First-principles data

Within DD-PBE0, interstitial H in amorphous In-Hf-O with an In/Hf atomic ratio of 5/1 (remark: a learned potential made the glass; not checked against measurements; some of its traps are shallow in r2SCAN, and may ionise in a larger cell) is found to have a σ[E(OH + 2 adjacent trapped e⁻) − E(hydride)] across sites for q = -1 of 0.40 eV.